LDA run on Mn₂OSe in I4̄2d (remark: not the ground state) finished: largest on-site spin moment = 4.217 μB